Calculated properties

Crystal	Symmetry	System	Method	Remark	Result
Si	-	(In_Si + Al_Si) complex, charge -1, spin 1/2, about C3v symmetry, nucleus: Si with 3 Si at 2.34 to 2.35 Å and 1 Al at 2.39 Å, 2.39 Å from the atom with the most spin, mean of 3 alike	PBEsol on HSE06 geometries	-	∫(ρ↑ − ρ↓) dV over the atom's Voronoi cell 0.027 electrons
4H-SiC	-	(Va_C + B_C) complex, 4H polytype, charge 0, spin 1/2, on the quasi-cubic site of C and the quasi-cubic site of C, about C1 symmetry, nucleus: Si with 3 C at 1.85 to 1.91 Å, with the most spin	DFT-HSE06	-	∫(ρ↑ − ρ↓) dV over the atom's Voronoi cell 0.207 electrons; integrated s spin density inside the atomic PAW sphere 0.020 electrons; p contribution to the site's PAW-sphere spin magnetisation 0.069 electrons; d-orbital spin population in the atom's PAW sphere 0.007 electrons
alpha-quartz SiO₂	P3₂21, #154	(Hᵢ + B_Si) complex, charge -1, spin 1/2, about C1 symmetry, nucleus: Si with 4 O at 1.58 to 1.63 Å, 2.37 Å from the atom with the most spin	r2SCAN on HSE06 geometries	this charge is never the stable one	∫(ρ↑ − ρ↓) dV over the atom's Voronoi cell -0.001 electrons
monoclinic HfO₂	P2₁/c, #14	(Va_O + La_Hf) complex, charge +2, spin 1/2, on the O site with 3 Hf at a mean 2.08 Å, about C1 symmetry, nucleus: Hf with 7 O at 2.03 to 2.59 Å, 2.59 Å from the atom with the most spin	DFT-HSE06	-	∫(ρ↑ − ρ↓) dV over the atom's Voronoi cell -0.003 electrons; d-orbital spin population in the atom's PAW sphere -0.003 electrons